Simulation summary

* bare monoclinic HfO2(-111), surface Hf atom (bonded to 6 O, and to C of the adsorbate; 0.9 Å below the adsorbate-free surface's top heavy atom; one of 2 alike) beside the adsorbed product of the step CCTBA → CO* + C11H10Co2O5* (CCTBA dissociates at its Co-C bond), coverage 0.76 per nm²: HSE06 ΔSCF on r2SCAN+rVV10 geometries (remark: its lab check passed, but had no case like this; the product may have lower forms; less sure, as electrons probably drifted into a level that the hole pulls down; less sure for a transition metal in a compound) Hf 4f7/2 CLS relative to the substrate component -0.12 eV
* Ge(100)-2×1 surface saturated with H–Ge–Ge–SH dimers, all oriented the same way within a row, Hf atom (in C6H18HfN3; bonded to 3 N, and to S of the surface) of the adsorbed product of the step S-H* + Hf(NMe2)4 → S-Hf(NMe2)3* + HNMe2, adsorbed at a surface density of 0.78 × 10¹⁴ per cm²: PBEsol ΔSCF on r2SCAN+rVV10 geometries (remark: not checked against measurements; the product may have lower forms; less sure for a transition metal in a compound) Hf 4f7/2 core-level binding energy shift relative to hafnium bonded to 4 nitrogen atoms in gas-phase tetrakis(dimethylamido)hafnium -0.02 eV